First-principles data

r²SCAN+U run on Tl2VO4 in P-3m1 finished: K0 = 55 GPa
r²SCAN+rVV10 run on GaAlGe2Si4Te2 in P3m1 finished: formation energy = -0.2 eV per atom
hybrid DFT (HSE06) run on Na3AgTe2 in Ibam finished: calculated smallest valence-to-conduction band separation at the same k-point = 3.02 eV
DFT (r2SCAN) run on Ba3Mg6Bi5Sb in P-3m1 finished: formation energy = -0.8 eV per atom
r²SCAN+rVV10 run on Li3Y4MgSn4Bi4 in P-42m finished: bandwidth of hyperbolic dispersion = 0.12 eV, CIELAB chroma = 1, lightness in CIE L*a*b* colour space = 70, CIE a* = -1, b* component in CIE L*a*b* color space = -1, minimum plasma frequency over polarization directions = 1.57 eV
r²SCAN, at 300 K with vibrations run on MgNi3C in Pm-3m finished: equilibrium volume at 300 K (r2SCAN + phonons) = 10.96 A^3/atom
r²SCAN+rVV10 run on Rb2BaSnTe4 in P21212 finished: net magnetic moment μ = 0.0 μB/atom
DFT (r2SCAN) run on Na2AgAl4Ge2 in I4/mmm, spin-orbit: if heavy finished: ρph(300 K) along the most conductive axis = 16.85 μΩ·cm, ratio of the largest to the smallest principal resistivity = 11.92, phonon-limited resistivity at 77 K from the Ziman formula (r2SCAN, including any spin-orbit correction) = 3.67 μΩ·cm, phonon-limited TCR at 300 K (r2SCAN, including any SOC correction) = 0.374 % per K, electron Drude lifetime τD at T = 300 K from r2SCAN, with spin–orbit correction if any = 17.4 fs, Drude plasma energy at the r2SCAN level, with any correction for the spin-orbit interaction = 3.41 eV
r²SCAN+U run on perovskite manganese metastannate in Pnma, (1 0 2)-oriented surface finished: surface energy σ = 1.3 J/m²
r²SCAN+U run on BeCrB3O7 in R3m finished: G = 129 GPa, Young's modulus of elasticity = 325 GPa
an independent-particle absorption spectrum (r²SCAN+rVV10, shifted to HSE06's gap) run on ordered Hf0.5Zr0.5Cl4 in C2, gap: HSE06, wavelength: 589, thickness: 500 finished: calculated energy of the absorption threshold above the fundamental gap = 0.13 eV, 589 nm refractive index = 2.01, Δn(589 nm) = 0.066
a photodiode's simulation (drift-diffusion, with HSE06's gap and AMSET on r²SCAN's bands) run on Ba2PN3 in Cmce, wavelength: 248, thickness: 2000, diameter: 50, bias: 3, gap: HSE06, bands: semilocal finished: photodiode cut-off frequency = 0.86 GHz, quantum efficiency η at λ = 248 nm = 100 %, bandwidth-efficiency product = 0.86 GHz, saturation current density J_sat = 78.3 A/cm²